First-principles data

With anisotropic Eliashberg theory in r2SCAN, we obtain for InNb₄Zr₂ in P4/nmm an anisotropic Eliashberg T_c (r2SCAN) of 11.7 K.
With anisotropic Eliashberg theory in r2SCAN, we obtain for rock-salt ZrAs an anisotropic Eliashberg T_c (r2SCAN) of 7.9 K.